At the HSE03 level, a neutral Ga_P center (site 2 of 5) in Ga₅AlP₅Sb (space group No. 25) (supercell size: 24 atoms) shows a computed gap between filled and empty levels of 0.000 eV and a largest spin moment on one atom of 0.001 μB.

At the DFT (LDA) level, a neutral Ti_Sn center in TiSnS₄ (titanium tin sulfide) (space group No. 164) (supercell size: 36 atoms) shows a computed gap between filled and empty levels of 0.000 eV.